DFT results

## Cu2PbSiO4 [Pmmm, #47]
PBE+D3(BJ) results
theoretical band gap: 0.00 eV

## Ti3Si5C8 [P-4, #81]
rSCAN results
cell volume per atom: 11.3 Å³ per atom